Calculated properties

When BaAg4As2(001) (P4_2/mnm, No. 136) (d_slab = 6.4 Å) is calculated with HSE, the N(E) within ~0.2 eV of E_F is 0.215 states/eV per atom.
We ran r²SCAN on v_{Ge} (q = 0) in TiSiGe (Fdd2, No. 43) (36-atom host supercell) and found that its N(E) within ~0.4 eV of E_F is 0.427 states/eV per atom.
When the (0001) surface of IrCu2 (P-3m1) (6.3 Å film) is calculated with r²SCAN, the calculated band gap is 0.00 eV.
We ran DFT-LDA on Br substituting for Se in Cu2HgSnSeTe3 (Cm) (1 in 4) (remark: doubtful: it includes the strain energy of another functional's geometry) and found that its ΔE_sub is -0.01 eV.
When AgBi2SbTe4 (I4/mmm, No. 139) is calculated with MACE-MPA-0 (machine-learned potential) (remark: doubtful: the cell and its end members may not have kept one structure), the excess enthalpy over a mechanical mixture of I4/mmm AgSb3Te4 and I4/mmm AgBi3Te4 is 10.53 meV per atom.
When La4AgGa (P4/mcc, No. 124) is calculated with r²SCAN, the N(E) within ~0.4 eV of E_F is 1.216 states/eV per atom.
We ran MACE-MPA-0 (machine-learned potential) on HfZrGa2 (I-4m2) and found that its ΔH_f is -0.59 eV atom⁻¹.
We ran HISS on BaPdCl4(010) (Pbcn, No. 60) (d_slab = 18.6 Å) and found that its E_vac − E_VBM is 7.60 eV.
We ran TPSS on CsKScInO4 (P-1, No. 2) (remark: doubtful: it includes the strain energy of another functional's geometry) and found that its ΔH_f is -2.08 eV atom⁻¹.
We ran DFT-LDA on the (100) surface of NpAsTe (P4/nmm) (10.1 Å film) (remark: doubtful: it includes the strain energy of another functional's geometry) and found that its E_surf is 1.20 J m⁻².
When Ru_{Co} in TiCo2Al5 (I4/mmm, No. 139) (1/8 substitution) is calculated with HSE, the N(E) within ~0.4 eV of E_F is 0.292 states/eV per atom.
When Ta_{Ti} in TiSi2 (C2/c, No. 15) (1/10 substitution) is calculated with PET-OMAD-S (machine-learned potential), the ΔE_sub is 0.69 eV.
When Rb2TcBr2I4 (C2/m) is calculated with r²SCAN, the mean atomic volume is 37.3 Å3/atom.
We ran HSE on Hf5N4(100) (I4/m, No. 87) (d_slab = 10.6 Å) and found that its electron work function is 2.74 eV.
When K2NaGaI4 (P2/m, No. 10) is calculated with r²SCAN, the calculated width of the largest electronic gap close to E_F is 3.428 eV and the calculated E_LUMO − E_HOMO is 3.428 eV.
We ran BEEF-vdW on B substituting for O (site 1 of 3) in gamma-Ti3O5 (C2/c) (1 in 20) (remark: doubtful: it includes the strain energy of another functional's geometry) and found that its ΔE_sub is 6.19 eV.